formula; symmetry; case; functional; remark; result
triclinic Na2Ba2UO2S4; P-1; neutral Ba interstitial (Ba_i), calculated in a cell of 44 atoms; HSE; doubtful; calculated largest energy gap near the Fermi level 1.565 eV
tetragonal CaRh2Ge2(100) slab; P4/nmm; d_slab = 4.2 Å; LDA; -; E_vac − E_F 4.23 eV
cubic Cu3N; Pm-3m; Cu-site Mo (Mo_Cu), on 1 of 24 sublattice sites; GGA-PBEsol; -; energy of substitution 2.07 eV
rhombohedral Y2Sc5InN8; R3m; neutral Sc vacancy defect (Vac_Sc) (site 2 of 5), calculated in a cell of 48 atoms; r²SCAN+rVV10; doubtful: the moment doesn't fit the electron count, so bands are partly filled on this k-mesh; "total magnetization of the cell 2.125 Bohr magnetons; maximum local spin moment 0.380 Bohr magnetons"
hexagonal WVS2Te2; P-6m2; -; r²SCAN+D3(BJ); -; "lattice parameter a 3.366 Å; cell parameter along the c axis 12.98 Å"
orthorhombic LaYCo4; Pmmm; -; AM05; -; "electronic density of states near the Fermi level (within about 0.4 eV) 1.065 states/eV per atom; spin polarisation in the vicinity of the Fermi level -49.96 %; maximum local spin moment 0.797 Bohr magnetons"
trigonal CaCu2As2; P-3m1; -; GGA-PBEsol; -; electronic density of states near the Fermi level (within about 0.2 eV) 0.712 states/eV per atom
RbCrVCl6; -; (11-20) film, around 9 angstroms thick, outermost chlorine swapped out for fluorine; GGA-PBEsol; doubtful: the gap is so narrow that the bands may be crossed or inverted; calculated E_g 0.08 eV
rhombohedral Fe2O3; R-3c; Fe-site W (W_Fe), on 1 of 16 sublattice sites; HSE; doubtful: the cell isn't fully relaxed; "electronic density of states near the Fermi level (within about 0.4 eV) 0.008 states/eV per atom; total magnetization of the cell 44 Bohr magnetons; maximum local spin moment 4.118 Bohr magnetons"
Ba2LaTaO6; R-3; Co substituting for Ta, 1 in 4; SOGGA; -; "total magnetization of the cell 2.001 Bohr magnetons; maximum local spin moment 1.356 Bohr magnetons"
tetragonal Mg2Au9Zn; P4/mmm; neutral interstitial B atom (B_i), calculated in a cell of 24 atoms; rev-vdW-DF2; -; electronic density of states near the Fermi level (within about 0.4 eV) 0.287 states/eV per atom
Na2HOBr; P21/m; neutral H vacancy, 30-atom cell; TM; -; "total magnetization of the cell 1 Bohr magnetons; maximum local spin moment 0.710 Bohr magnetons"
CdZnSiO4; Cm; neutral O vacancy (site 2 of 6), 28-atom cell, from the pure elements; GGA-PBEsol; doubtful: a reported test of magnetic order or of stability may not show what is said of it; defect formation energy 4.62 eV
BaZnGe; -; (11-20) film, around 9 angstroms thick, outermost barium swapped out for lanthanum; GGA-PBEsol; -; "mean NN distance 2.711 Å; distance between the outermost atomic planes 6.489 Å; nearest-neighbour separation between a substitutional atom and the host film 3.188 Å"
tetragonal HfTiMoNi; P4mm; -; optPBE-vdW; -; "electronic density of states near the Fermi level (within about 0.2 eV) 0.871 states/eV per atom; mean Fermi speed 3.214 10⁵ m/s"
WIr; -; (110) film, around 8 angstroms thick, outermost iridium swapped out for platinum; GGA-PBEsol; -; "mean NN distance 2.599 Å; distance between the outermost atomic planes 6.846 Å; nearest-neighbour separation between a substitutional atom and the host film 2.619 Å"
monoclinic MgGeP2O8; C2/m; neutral Mg-on-Ge antisite (Mg_Ge), calculated in a cell of 48 atoms; r²SCAN; -; "total magnetization of the cell 2 Bohr magnetons; maximum local spin moment 0.338 Bohr magnetons"
tetragonal CuCd2AlS4; I-4; -; TASK; -; orientationally averaged effective hole mass (harmonic average) 1.002 m0
cubic Ca6VSO7; F-43m; -; r²SCAN; doubtful: it includes the strain energy of another functional's geometry; E_mix (ref. Ca6VO8 and Ca6VS8, both Fm-3m) 144.6 meV/atom
Au7Bi; Fm-3m; neutral Au-on-Bi antisite, 32-atom cell; r²SCAN+rVV10; -; electronic density of states near the Fermi level (within about 0.4 eV) 0.276 states/eV per atom
LiNbO3-type ZnGeO3; R3c; Rh substituting for Ge, 12.5% Rh; DD-PBE0; -; "calculated E_gap (HOMO-LUMO) 2.244 eV; total magnetization of the cell 1 Bohr magnetons; maximum local spin moment 0.619 Bohr magnetons"
orthorhombic InPd4Sb3(010) slab; Imm2; d_slab = 11.2 Å; r²SCAN; -; E_vac − E_F 4.98 eV
tetragonal NbFeRh6; P4/mmm; Fe-site Ni (Ni_Fe), on 1 of 4 sublattice sites; r²SCAN; -; "electronic density of states near the Fermi level (within about 0.4 eV) 0.834 states/eV per atom; spin polarisation in the vicinity of the Fermi level -3.66 %; total magnetization of the cell 13.79 Bohr magnetons; maximum local spin moment 3.452 Bohr magnetons"
LiCrP2O7; P21; neutral O vacancy (site 1 of 7), 44-atom cell, from the pure elements; GGA-PBEsol; -; defect formation energy 4.33 eV
FePt5Zn4; P4/mmm; (110) surface, 7.9 Å film; HSE; -; E_vac − E_F 4.67 eV
tetragonal UOSe(100) slab; P4/nmm; d_slab = 5.7 Å; MS0; doubtful: it includes the strain energy of another functional's geometry; specific surface energy 0.72 J/m²
Sr2SbBr; -; (001) film, about 10 Å thick ({100} on the underlying cubic axes), with Bi for the outermost Sb; HISS; -; electron affinity χ 2.59 eV
rhombohedral LaNiCuGa; R3m; Ni-site Pt (Pt_Ni), on 1 of 8 sublattice sites; r²SCAN; -; electronic density of states near the Fermi level (within about 0.4 eV) 0.673 states/eV per atom
YIrGe; Pnma; -; GGA-PBEsol; -; electronic density of states near the Fermi level (within about 0.4 eV) 0.427 states/eV per atom
monoclinic FePdNi4(110) slab; C2/m; d_slab = 9.6 Å; EAM (force field); -; specific surface energy 1.90 J/m²
monoclinic LaY2In3Te6; C2/m; Te-site Bi (Bi_Te) (site 2 of 2), on 1 of 18 sublattice sites; HSE; -; energy of substitution 1.83 eV
monoclinic Be2Zn4SeTe5; Cm; neutral Zn vacancy defect (Vac_Zn) (site 3 of 4), 36 atoms per supercell, pure elements as reference; GGA-PBEsol; -; defect formation energy 1.82 eV